DFT results

According to harmonic transition-state theory on RPBE//rev-vdW-DF2, the reaction Rh(EtCp)(chd)* + H* → Rh(chd)* + EtCpH* on Rh(100) (EtCpH: 1-ethylcyclopentadiene, chd: 1,3-cyclohexadiene) (remark: the path may rise further; only an estimate, as no saddle converged) has a log10 of the forward rate constant in s⁻¹ (200 °C, per site at unit coverages) of 11.3, a log10 of the forward rate constant in s⁻¹ (300 °C, per site at unit coverages) of 11.6, a log10 of the forward rate constant in s⁻¹ (400 °C, per site at unit coverages) of 11.9 and a log10 of the backward rate constant in s⁻¹ (300 °C, per site at unit coverages) of 3.2. According to harmonic transition-state theory on RPBE//rev-vdW-DF2, the reaction of Ir(acac)2* with O* to form Ir(CH3C(O)CHC(CH2)O)(acac)* and OH* on the Ir(100) surface (acac: acetylacetonate) (remark: the barrier may be too low, as DFT didn't follow the whole path; the barrier may be far too high, as the path may not begin at the reactant's lowest pose) has a log10 of the forward rate constant in s⁻¹ (200 °C, per site at unit coverages) of -2.3, a log10 of the forward rate constant in s⁻¹ (300 °C, per site at unit coverages) of 0.0, a log10 of the forward rate constant in s⁻¹ (400 °C, per site at unit coverages) of 1.7 and a log10 of the backward rate constant in s⁻¹ (300 °C, per site at unit coverages) of -3.3. According to harmonic transition-state theory on r2SCAN+rVV10//rev-vdW-DF2, the reaction Ru(cyclo[C(CH2CH2)CHCHCHCH])(EtCp)* → Ru(EtCp)* + cyclo[C(CH2CH2)CHCHCHCH]* on Ru(10-11) (remark: the same calculation in rev-vdW-DF2 missed its lab check on barriers; an adsorbate's ring lies on the surface, and has nearly left its metal) has a log10 of the forward rate constant in s⁻¹ (200 °C) of 10.1, a log10 of the forward rate constant in s⁻¹ (300 °C) of 10.7 and a log10 of the forward rate constant in s⁻¹ (400 °C) of 11.0. At the harmonic transition-state theory on optB88-vdW//rev-vdW-DF2 level, the reaction MoCp(CO)2(NO)* → Mo(cyclo[CCHCHCHCH])(CO)2(NO)* + H* on Mo(321) precovered with 10.8 O per nm² (A = 1.67 nm²) (remark: the same calculation in rev-vdW-DF2 missed its lab check on clean surfaces' barriers; the barrier may be too high, as the path starts above the reactants' lowest state; may be too fast, as any rise to the separated fragments isn't counted) shows a log10 of the forward rate constant in s⁻¹ (200 °C) of -6.5, a log10 of the forward rate constant in s⁻¹ (300 °C) of -3.1, a log10 of the forward rate constant in s⁻¹ (400 °C) of -0.7 and a log10 of the reaction probability per collision from the gas (300 °C, if the layer doesn't block it) of 0.0.